* cubic MgScPtCu [F-43m, no. 216], substitutional palladium on the platinum site, 1 in 8: r2SCAN substitution energy E_sub 0.81 eV
* CoNi2Ga6 [P-3m1], Au substituting for Ni, 1 in 8: r2SCAN (remark: doubtful) substitution energy E_sub 0.27 eV
* NbRuCoAg [Pmmm], Au substituting for Co, 1 in 8: PBEsol substitution energy E_sub -0.22 eV
* trigonal HfSnSe4 [P-3m1, no. 164], substitutional gallium on the hafnium site, 1 in 4: rev-vdW-DF2 (remark: doubtful) substitution energy E_sub 3.74 eV
* orthorhombic La2AuCu4Si3 [C222, no. 21], substitutional antimony on the silicon site (4-fold site), 1 in 9: vdW-DF3-opt2 (remark: doubtful: it includes the strain energy of another functional's geometry) substitution energy E_sub -0.30 eV
* trigonal Zr2Sn3S5Se5 [P3m1, no. 156], substitutional bromine on the sulfur site (site 3 of 5), 1 in 15: HSE06+D3(BJ) (remark: doubtful: it includes the strain energy of another functional's geometry) substitution energy E_sub 0.23 eV
* orthorhombic Ni5CuGe2 [Pbam, no. 55], substitutional aluminum on the germanium site, 1 in 8: MACE-MPA-0 (machine-learned potential) substitution energy E_sub -0.73 eV
* orthorhombic PtZn3 [Pmmn, no. 59], substitutional gold on the platinum site, 1 in 8: r²SCAN+rVV10 substitution energy E_sub 1.01 eV
* V-phase Sc2AlSi2, substitutional thallium on the aluminum site, 1 in 6: PBEsol substitution energy E_sub 1.27 eV
* rhombohedral ordered Ga0.75Al0.25N [R3m, no. 160], substitutional sulfur on the nitrogen site (site 4 of 4), 1 in 16: PBEsol substitution energy E_sub 2.63 eV
* monoclinic BaSbGaS4 [P2_1/m, no. 11], substitutional cadmium on the gallium site, 1 in 4: LDA (remark: doubtful: it includes the strain energy of another functional's geometry) substitution energy E_sub 1.93 eV
* wurtzite magnesium selenide [P6_3mc, no. 186], substitutional gallium on the magnesium site, 1 in 24: WC (remark: doubtful: it includes the strain energy of another functional's geometry) substitution energy E_sub 2.47 eV